monoclinic hafnium dioxide, La_{Hf}-Vac_{O} complex, O sublattice position coordinated by 3 Hf atoms, mean separation 2.08 Å, total spin magnetization 0 μB (charge state -1), 1 μB (charge state -2) / HSE06 + one-dimensional multiphonon theory (remark: such values missed their lab check badly, and real capture can be far faster) / electron trapping cross-section at 300 K, direct multiphonon mechanism, trap charge -1 before capture: 4.9e-18 cm² / electron trapping cross-section at 150 K, direct multiphonon mechanism, trap charge -1 before capture: 3.7e-19 cm² / electron trapping cross-section at 450 K, direct multiphonon mechanism, trap charge -1 before capture: 1.8e-17 cm² / electron capture coefficient Cn at 300 K by direct multiphonon capture, initial charge state -1: 4.6e-11 cm³/s / Eσ for electron capture near 300 K, initial charge state q = -1: 0.09 eV